{"compound": "Sn₂HfGeO₈", "space_group": "Cmm2, no. 35", "method": "r2SCAN", "average electron effective mass [mₑ]": 0.29}
{"compound": "NaPCO", "space_group": "R-3, no. 148", "method": "r2SCAN", "remark": "doubtful", "average electron effective mass [mₑ]": 1.57}
{"compound": "Cd5ZnTe3SSe2", "space_group": "Cm", "method": "r2SCAN", "average electron effective mass [mₑ]": 0.11}
{"compound": "Zn₃Cd₂MgS₆", "space_group": "P3m1, no. 156", "method": "mBEEF", "average electron effective mass [mₑ]": 0.22}